Computed values

Q: What does rev-vdW-DF2//r²SCAN+rVV10 give for the reaction ZrI3* + F* → Zr vacancy + ZrFI3(g) at a top Zr atom (originally bonded to 6 F; already out on the surface, 6.4 Å from its lattice site) on fluorinated (-111) surface of monoclinic ZrO<sub>2</sub> with 18.0 F atoms per nm² (in a rebuilt form of the surface, 1.33 nm² cell) (remark: not checked against measurements; the surface has many rebuilt forms, and lower ones may exist; the surface is metastable, as it has a lower form)?
A: The energy change on desorption of the etch product is 1.88 eV.

Q: What does TASK on r²SCAN+rVV10 geometries give for (001)-oriented polar orthorhombic Hf<sub>0.5</sub>Zr<sub>0.5</sub>O<sub>2</sub> (space group Pca2_1) between short-circuited (110)-oriented rhodium electrodes (8 cation planes thick, ordered alloy, fcc Rh strained to fit the film, abrupt single-domain model, polarization counted from cubic fluorite) (remark: not checked against measurements)?
A: The internal electric field along the film normal (positive along the polarization) is 2.5 MV/cm.

Task: estimate the binary-encounter-Bethe (BEB) theory on G0W0 levels//ωB97X-D3(BJ) result for gaseous PtF4 (name: platinum tetrafluoride) (remark: not checked against measurements).
Answer: electron-impact total ionization cross section (TICS) at 200 eV 8.92 Å², electron-impact total ionization cross section (TICS) at 500 eV 5.91 Å² and electron-impact total ionization cross section (TICS) at 1000 eV 3.76 Å²

Q: What does rev-vdW-DF2 give for an ordered monolayer of C6H6O (R-OH → RO* + H*, R = phenyl, H* on a surface anion) on clean h-La<sub>2</sub>O<sub>3</sub>(0001) surface (4.99 molecules per nm², 2 per cell) (remark: this kind of calculation missed its lab check; such tilts were far too large; includes a rearrangement of the surface)?
A: The average inclination of the tails to the substrate normal is 15 degrees.

Task: estimate the DD-r²SCAN result for Tc replacing Si in β-N<sub>4</sub>Si<sub>3</sub> (No. 176) (net spin 2 μB at charge +1 and 1 μB at charge 0) (remark: such values missed their lab check).
Answer: E<sub>em</sub> for electron capture at q = +1 (vertical, if radiative) 4.11 eV, vertical photoionization energy for electron emission from charge state 0 5.35 eV, E<sub>em</sub> for hole capture at q = 0 (vertical, if radiative) 1.60 eV and vertical photoionization energy for hole emission from charge state +1 2.84 eV

Task: estimate the harmonic transition-state theory on r²SCAN+rVV10//rev-vdW-DF2 result for the reaction Ti(N(CH3)2)4* → Ti(CH3NCH2)(N(CH3)2)3* + H* on Si-terminated C54-TiSi2(111) precovered with 5.5 I per nm² (1.82 nm² cell) (remark: the same calculation in rev-vdW-DF2 missed its lab check on clean surfaces' barriers; the barrier may be too high, as the path starts above the reactants' lowest state; any barrier to entering the layer is left out; may be too fast, as any rise to the separated fragments isn't counted).
Answer: log10(reaction probability per collision from the gas) at 300 °C, site blocking by the layer ignored -5.0

Q: What does DFT-r2SCAN give for an O vacancy near the interface of monoclinic ZrO2(001) on amorphous SiO2 (1.8 Å into the monoclinic ZrO2 from interface 2, at a site bonded to 3 Zr) (remark: one site in one model; shallow levels aren't counted)?
A: The favoured charge state with the Fermi level at the valence band edge of monoclinic ZrO<sub>2</sub> is 2 e and the lowest-energy charge state with E<sub>F</sub> at the CBM of monoclinic ZrO<sub>2</sub> is 0.00 e.

Q: What does ωB97M(2)//PBE0-D3(BJ) give for the gas-phase reaction CH2CCHNH2 → CHCCHNH2 + H (remark: not checked against measurements)?
A: The molar reaction enthalpy at 298 K is 353.9 kJ/mol.

Task: estimate the DFT-r2SCAN result for Co replacing W in NW<sub>2</sub> (No. 141) (remark: not checked against measurements; the host's order may not be its lowest; the ideal crystal is unstable in this method).
Answer: defect formation energy of dissolved Co, chemical potentials fixed by bulk Co and bulk W -0.03 eV

Task: estimate the optB86b-vdW on r²SCAN geometries result for Zn diffusing interstitially in CHf (No. 225) (remark: not checked against measurements).
Answer: 3D migration barrier 1.64 eV and dissolution energy of Zn at the rate-limiting saddle point (reference: bulk zinc) 8.08 eV

Task: estimate the ωB97M-V//r²SCAN+rVV10 with a CCSD(T) cluster correction result for the reaction PH3(g) + Cl* → PH2* + HCl(g) (exchange with a surface group; the two bonds swap partners) at a surface Ge atom on chlorine-covered germanium (001) 2×1 surface (2.56 nm² cell) (remark: not checked against measurements).
Answer: adsorption energy before reaction (negative if bound) -0.17 eV, reaction energy ΔE, separated reactants → separated products 0.03 eV, reaction energy excluding product desorption (separated reactants to adsorbed products) -0.07 eV and desorption energy of the gaseous product 0.10 eV

Task: estimate the LC-ωPBE-D3(BJ)/SMD//B3LYP-D4 result for acid hydrolysis of the Ge–Si bond in the SiGe cluster model Ge(OH)<sub>3</sub>-SiH<sub>3</sub> by aqueous H<sub>3</sub>O⁺ (3 further explicit waters, etchant at 1 mol/L, dissociative path) (remark: this method missed its lab check; the change with temperature is unreliable; probably too high, as the hydronium must stay beside the bond; ωB97M-V's barriers for Ge and SiGe are far above those from measured etch rates).
Answer: log10(k<sub>Eyring</sub>/s⁻¹) per bond at 80 °C with 1 mol/L etchant -23.9 and log10(k<sub>Eyring</sub>/s⁻¹) per bond at 160 °C with 1 mol/L etchant -19.0

Task: estimate the r²SCAN ΔSCF on r²SCAN+rVV10 geometries result for a C atom (bonded to 3 C and Ru) of intact adsorbed Ru(EtCp)2 on clean monoclinic HfO<sub>2</sub>(001) slab (coverage 0.95 per nm²) (remark: its lab check passed, but had no case like this; the surface is metastable, as it has a lower form; partly dissociated, with a bond stretched by over 18%; a bond of the surface opens).
Answer: C 1s binding energy (referenced to the vacuum level of the adsorbate-free surface, calibrated to one measured line) 290.63 eV

Q: What does DD-r²SCAN give for Al replacing Si adjacent to Zr replacing Si in alpha-quartz O<sub>2</sub>Si (net spin 1 μB at charge 0 and 0 μB at charge -1) (remark: the pair isn't bound at some charges)?
A: The configuration coordinate displacement ΔQ for the 0/-1 transition is 3.34 amu^½ Å and the maximum atomic displacement between charge states 0 and -1 is 0.36 Å.

Q: What does r²SCAN+rVV10 give for the etch step *AlF + HF(g) → *AlF-F + H (on 1 O), where F is shared with Al (HF splitting its H-F bond; once the site has reacted with 1 HF) on clean alpha-Al<sub>2</sub>O<sub>3</sub> (1-102) (1.22 nm² cell) (remark: charges from the smooth valence density)?
A: The total Bader charge of the atoms that came from the gas (after the step, with any gaseous product gone) is -0.21 e.

Task: estimate the DD-r²SCAN result for C replacing N adjacent to Zr replacing Al in wurtzite AlN (in its lowest form at each charge) (remark: not checked against measurements).
Answer: (0/-1) acceptor level above the valence band 6.06 eV, pressure dependence of the (0/-1) level above E<sub>V</sub>, d(E<sub>T</sub> − E<sub>V</sub>)/dP 10 meV/GPa and pressure coefficient of the depth of the (0/-1) charge transition level below the conduction band edge 34 meV/GPa